Computed values

r²SCAN gives BaGaAlS₄ (P4/nbm, No. 125) a bulk modulus of 35 GPa.
r²SCAN predicts that RhNiP (P4/nmm, No. 129) has a volume of 11.8 Å³/atom.
LDA gives neutral Mo on the Se site (site 1 of 2) in ordered MoS₀.₅SeTe₀.₅ (P6̄m2, No. 187) (36-site supercell, all Δμ = 0 relative to the elemental phases) (remark: doubtful: it includes the strain energy of another functional's geometry) a formation energy of 4.77 eV.
vdW-DF3-opt2 gives Au₃CuIn(110) (P2₁/c, No. 14) (8.7 Å thin film) (remark: doubtful: it includes the strain energy of another functional's geometry) a surface energy of 1.04 J/m2.